First-principles data

Calculations on 7.6 HCl/nm² adsorbed on hydroxylated monoclinic HfO₂(001) with an initial bridging-OH coverage of 7.6 nm⁻² (1.05 nm² cell) with r²SCAN+rVV10 yield a mean Bader charge before the modification (surface O bonded to 1 H of the added atoms) of -1.28 e, a mean Bader charge after the modification (surface O bonded to 1 H of the added atoms) of -1.30 e, a mean length of the intact back bonds to Hf before the modification (surface O bonded to 1 H of the added atoms) of 1.985 Å and a mean length of the intact back bonds to Hf after the modification (surface O bonded to 1 H of the added atoms) of 2.126 Å.